{"compound": "(0 1 0)-oriented monoclinic InGaS3 surface", "space_group": "Cm", "system": "slab thickness = 3.8 Å", "method": "PBE", "specific surface energy [J/m2]": 0.21}
{"compound": "(11-20)-oriented hexagonal NiCu surface", "space_group": "P-6m2", "system": "slab thickness = 4.9 Å", "method": "MEAM (force field)", "specific surface energy [J/m2]": 1.61}
{"compound": "(11-20)-oriented trigonal InGaAsSb surface", "space_group": "P3m1", "system": "slab thickness = 6.5 Å", "method": "PBEsol", "calculated energy band gap [eV]": 0.66}
{"compound": "TaNbP2", "space_group": "Imm2", "system": "As substituting for P, 6.25% As", "method": "PBE", "D(E) averaged from about 0.4 eV below to about 0.4 eV above EF [states/eV per atom]": 0.245}